When the gas-phase dissociative electron attachment e⁻ + HiPr-amd → CH3CHNC(CH3)NHCH(CH3)2⁻ + CH3 (parent molecule: N,N'-diisopropylacetamidine) is calculated with B2GP-PLYP-D3(BJ)//ωB97X-D3(BJ) (remark: not checked against measurements), the thermodynamic threshold (T = 0 K) is 3.08 eV.
We ran PBE0-D3(BJ)/SMD//B3LYP-D4 on the aqueous-phase reaction between CH3C(O)OOH and SiH2(OH)(SiH2F) forming CH3COOH and SiH2(OH)(OSiH2F) (pure water as a continuum only, non-dissociated solutes at 1 mol/L) (remark: checked against only a few measurements) and found that its free-energy change ΔG from reactants to products at 25 °C is -545.5 kJ/mol.
When CuS2 (Pnnm) ((100) top surface, current along [001], single crystal with fully diffuse surfaces) is calculated with r2SCAN + a Boltzmann size-effect model (remark: not checked against measurements; its bulk resistivity comes from a calculation that missed its lab check), the electrical resistivity at T = 295 K for a square cross-section interconnect line with 5 nm width is 48.0 μΩ-cm, the electrical resistivity at T = 295 K for a square cross-section interconnect line with 10 nm width is 35.7 μΩ-cm and the electrical resistivity at T = 295 K for a square cross-section interconnect line with 20 nm width is 29.7 μΩ-cm.
We ran r2SCAN meta-GGA on interstitial H near the a-Al2O3/a-In3GaZn2O8 interface (d = 0.5 Å from interface 1 into a-In3GaZn2O8, bonding: 1 O (q = +1), 1 In + 1 Zn (q = -1)) (remark: one site in one model; one charge is only metastable; its depth differs with its charge; the same calculation in HSE06 missed its lab check) and found that its (+1/0) charge transition level above the VBM of amorphous In3GaZn2O8 is 4.07 eV and its (+1/-1) charge transition level above the VBM of amorphous In3GaZn2O8 is 2.35 eV.
We ran HISS on N on O's site in amorphous InGaZnO4 (at an O site originally bonded to Ga at 1.89 Å, Zn at 1.95 Å, In at 2.12 Å, Fermi level at the conduction band minimum, against ½N2 and ½O2) (remark: a learned potential made the glass; not checked against measurements, and a related check on crystals missed; a single hole may be bound too weakly; one site in one model) and found that its energy required to form the defect in charge state 0 is 4.76 eV.
When 4L-WS2 (AbA CaC AcA CbC) (stacking written from the bottom layer up, anion sites capitalized) is calculated with r2SCAN+rVV10 (remark: not checked against measurements), the interlayer E_bind (per interface) is 22.34 meV Å⁻², the potential step (top vacuum minus bottom vacuum) is 0.0 mV and the perpendicular 2D polarization P⊥ (positive from bottom to top) is 0.000 pC/m.
When the reaction SiH2(g) + Cl* → SiH2Cl* (insertion in a surface bond) at a surface Ge atom next to Si on Si(001)-(2×1):Cl (lateral cell area of 2.36 nm²) is calculated with transition-state theory on ωB97M-V//r2SCAN+rVV10 (remark: not checked against measurements; a higher saddle may lie on the way; a lower path may exist; a structure isn't fully relaxed), the log10(rate/s⁻¹) per free site from the gas at 1 Torr, 600 °C is 4.2, the log10(rate/s⁻¹) per free site from the gas at 1 Torr, 800 °C is 3.8 and the log10(rate/s⁻¹) per free site from the gas at 1 Torr, 1000 °C is 3.5.
We ran ωB97M-V//ωB97X-D3(BJ) on the unimolecular dissociation pathway SnF(NH2)2⁻ → NH2⁻ + SnF(NH2) in vacuum (remark: not checked against measurements) and found that its E_diss at 0 K is 3.03 eV.
When C14 HfAl2 (P63/mmc) (r2SCAN structure) is calculated with LAK + Boltzmann transport with a constant relaxation time (remark: the same calculation in r2SCAN missed its lab check on Hall coefficients for a constant mean free path; a component's sign depends on the scattering that is assumed), the ordinary Hall coefficient for B ∥ a and ωcτ ≪ 1 at 295 K (RH < 0 for electrons) is 15.8 ×10⁻¹⁰ m³/C, the initial slope dρ_H/dB of the ordinary Hall resistivity at 295 K for B ∥ c (negative if electron-like) is -11.8 ×10⁻¹⁰ m³/C and the 295 K ordinary Hall coeff. (low field, avg. over directions, − for electrons, + for holes) is 6.58 ×10⁻¹⁰ m³/C.
When a C atom (in C2H7HfO3Zn; bonded to 2 H, C and Zn) of the adsorbed product of the step Hf-O-H* + ZnEt2 → Hf-O-ZnEt* + C2H6 (earlier: HfCl4 binds at O-H and loses Cl as HCl, then H2O replaces the grafted group's Cl with OH, releasing HCl (three times)) on (101) surface of α-cristobalite SiO2 with a single-silanol density of 4.9 nm⁻² (adsorbate coverage of 0.61 per nm²) is calculated with r2SCAN ΔSCF on r2SCAN+rVV10 geometries (remark: its lab check passed, but had no case like this; the product may have lower forms), the C 1s core ionization energy (relative to the vacuum level of the surface with no adsorbate, calibrated using one experimental peak) is 289.52 eV.
When the (111) intrinsic stacking fault in Ir (Fm-3m, cubic) (2% biaxial tensile strain in the plane) is calculated with r2SCAN meta-GGA (remark: rough), the dilatation normal to the fault plane is -0.01 Å.
We ran transition-state theory on rev-vdW-DF2//r2SCAN+rVV10 on the reaction Hf(NMe2)4 → C8H23HfN4* + H* (by C-H scission; Hf(NMe2)4 = tetrakis(dimethylamido)hafnium) at a full inhibitor layer of trimethoxy(propyl)silane (bound by Si(nPr)(OMe)3 → SiC6H15O3* + ½ H2; 1.8 per nm²), less one molecule per cell, on Pt(111) (clean surface) (in-plane cell area 1.67 nm², pressure of the gas 10 Pa) (remark: not checked against measurements; assumes that the H is carried off; with estimated vibrations) and found that its log₁₀ of the net reaction rate per surface site (s⁻¹) at 150 °C, side reactions ignored is 3.2, its log₁₀ of the net reaction rate per surface site (s⁻¹) at 250 °C, side reactions ignored is 4.0 and its log₁₀ of the net reaction rate per surface site (s⁻¹) at 350 °C, side reactions ignored is 4.0.
We ran r2SCAN+rVV10 on single Co adatom on a free-standing pristine InSe monolayer (at the transition state for crossing the sheet) and found that its perpendicular distance from the mid-plane of the sheet is 1.72 Å, its Bader partial charge of cobalt is 0.21 e, its atomic moment of cobalt by Hirshfeld analysis is 1.36 μB, its total magnetisation is 1 μB, its shortest Co–In interatomic distance is 2.41 Å and its shortest Co–Se interatomic distance is 2.46 Å.
We ran r2SCAN+rVV10 on the reaction Hacac → acac* + H* (by O-H scission; Hacac = acetylacetone (enol)) on bare W(110) (1.13 nm² cell) (remark: not checked against measurements) and found that its adsorbed-product state energy with respect to the isolated reactants is -4.42 eV.
When the reaction Al-O + NH3 → Al-NH2 + H-O of one molecule with one Al-O bond in amorphous HfAl2O5 (at one 1.83 Å bond picked for a low transition state and for a low product, with the attacked Al bonded to 4 O, and the leaving O to 2 Al and 1 Hf at angles of 109° and 132° to the bond) is calculated with transition-state theory on r2SCAN+rVV10 (remark: not checked against measurements; a learned potential made the glass; other bonds change too; the search is unsure in glasses with a metal; no tunnelling or back reaction), the log10 per-bond rate (s⁻¹, equilibrated with 1 bar of gas, 400 °C) is -5.4 and the log10 per-bond rate (s⁻¹, equilibrated with 1 bar of gas, 900 °C) is -1.2.
We ran RPBE on rescaled r2SCAN geometries on a H interstitial (H_i) in AlIr (Pm-3m, cubic) (lowest-energy site, H coordinated by 2 Ir and 4 Al, relative to gas-phase H2) (remark: not checked against measurements; the real crystal is probably full of vacancies, unlike this ideal one) and found that its E_sol (no ZPE) is 1.62 eV and its solution energy E_sol with r²SCAN ZPE is 1.68 eV.